First-principles data

Formula; Case; Functional; Mean length of its Mo–Mo bonds with the surface prior to the kick [Å]; Mean molybdenum-hydrogen bond length to the surface before the kick [Å]; pre-kick Bader charge of the kicked Mo [e]; Mean Bader charge on the bonded H neighbors before the kick [e]; Mean Bader charge on the bonded Mo neighbors before the kick [e]
initially clean Mo(110) surface with H at a coverage of 7.2 × 10¹⁴ cm⁻²; recoil ejection of Mo from the surface, kick along the outward normal to Mo, 10 Mo-Mo and 2 Mo-H bonds to the surface, 1.11 Å below the highest atom, 0.84 nm² cell at 0 K; r²SCAN; 2.87; 2.03; 0.20; -0.43; 0.11